First-principles data

Q: What does HSE06 on r2SCAN+rVV10 geometries give for layered hexagonal phase of AlN with a scandium cation fraction of 12.5%, constrained to stay flat (stress-free, one quasi-random Al42Sc6N48 cell) (remark: this method missed its lab check)?
A: The theoretical band gap E_g (counting any defect levels) is 3.85 eV.

Task: estimate the r2SCAN meta-GGA result for C on O's site in α-quartz SiO2 [P3221] (net spin 1 μB at charge +1 and 2 μB at charge 0, in a metastable form at charge +1) (remark: one charge is never the lowest (negative U); from an extrapolated curve; such barriers missed their lab check, and real ones can be far lower).
Answer: classical thermal barrier for hole capture from the 1D configuration-coordinate model, starting charge state 0 0.03 eV and non-radiative hole-capture barrier by Marcus theory, starting from charge state 0 0.04 eV

Task: estimate the ωB97M-V without VV10//ωB97X-D3(BJ) result for gaseous HfS (name: hafnium monosulfide) (remark: not checked against measurements).
Answer: mean static electronic polarisability 14.9 Å³

Q: What does CCSD(T)//PBE0-D3(BJ) give for the gas-phase reaction NH2CH2CH2NH2 → 2 CH2NH2 (remark: not checked against measurements)?
A: The heat of reaction, ΔH, at 298 K is 317.2 kJ mol⁻¹.

Q: What does ωB97X-D3(BJ) give for gaseous Rh(NH2)2Cl(CO)2?
A: The electric dipole magnitude is 3.41 D.

Task: estimate the ωB97X-D3(BJ) result for the protonolysis reaction CrO2Cl2(g) + HCOOH(g) → CrO2(HCOO)Cl(g) + HCl(g).
Answer: activation entropy ΔS‡ at 298 K and 1 bar for the singlet pathway from isolated reactants -174.1 J/(mol K) and change in zero-point energy on going from the free reactants to the singlet transition state -8.1 kJ mol⁻¹

Q: What does rev-vdW-DF2 give for the surface step H2O* + F* → HF* + OH* on the (211) face of iridium (remark: this method missed its lab check; the saddle is mainly another motion than the bond's breaking)?
A: The transition-state energy relative to the separately adsorbed reactants is 0.29 eV.

Task: estimate the DFT (PBEsol) result for Ta self-diffusion along the Σ5 (310)[001] symmetric tilt grain boundary in bcc Ta (remark: the same calculation in r2SCAN missed its lab check).
Answer: activation energy for diffusion along [001] (including any defect formation energy) 1.80 eV, activation energy for diffusion along [1-30] (including any defect formation energy) 1.80 eV and change in diffusion activation energy from bulk to boundary (direction of lowest activation energy) -2.04 eV